CdNa2SiO4 (#121) by DFT-r2SCAN -> modulus of elasticity in shear 31 GPa, elastic modulus 82 GPa
Ta3Au2N (P4132) by DFT-r2SCAN -> modulus of elasticity in shear 104 GPa, elastic modulus 274 GPa
Ni3RuGe4 (Pm) by DFT-r2SCAN -> modulus of elasticity in shear 82 GPa, elastic modulus 210 GPa
Al4SiC4 (P63mc) by DFT-r2SCAN -> modulus of elasticity in shear 136 GPa, elastic modulus 325 GPa